First-principles data

* β-tin-type InSb in I-4m2, -0.5% biaxial strain in the (001) plane: r2SCAN lattice parameter a 5.824 angstrom, length of lattice vector c 3.234 angstrom, mass density 7.164 g cm⁻³, mean nearest-neighbour (NN) spacing 3.022 angstrom, shortest Sb–neighbor distance in the first coordination shell 3.022 angstrom, d_max from Sb to its first coordination shell 3.234 angstrom; vs experimental value: unstrained InSb (zincblende, F-43m): density = 5774 kg/m³ (300 K)
* Cs3TaO8 in I-42m: GLLB-SC calculated minimum direct band gap 6.086 eV